Simulation summary

[GGA-PBEsol] Pt2SeSO8 in Amm2: PtSeO4–PtSO4 mixing energy (Cmcm endmembers as reference) = 4.595 meV/atom
[r²SCAN+D3(BJ)] Pt4SeS3O16 in Imm2 (remark: doubtful: the cell and its end members may not have kept one structure): PtSeO4–PtSO4 mixing energy (Cmcm endmembers as reference) = 2.170 meV/atom